DFT results

The neutral selenium vacancy (next to 2 Bi, 2 Se and 3 Sr) in SrAuBiSe₃ [P2₁/m] (24-atom cell, μ_i = μ_i(pure element)) was studied in DFT-HSE06 (remark: doubtful: it includes the strain energy of another functional's geometry), where its energy of formation equals 2.00 eV.
Within DFT-r2SCAN, Sn₅SiGe₈ [Cm] is found to have a density of 5.336 g cm⁻³, an average nearest-neighbor distance of 2.530 angstrom, a cell parameter a of 14.01 angstrom, a unit-cell edge length b of 4.225 angstrom, a lattice parameter c of 12.71 angstrom and an interaxial angle β in the conventional cell of 95.76 deg.
The neutral iron vacancy (site 2 of 2) in Fe₂Pt [Pnma] (Pt-rich limit, 24-atom supercell) was studied in DFT-PBEsol, where its energy of formation equals 1.58 eV.
Within DFT-PBEsol, BaSr₂CrF₈ [P1̄] is found to have a highest spin magnetic moment among all atomic sites of 3.167 μ_B.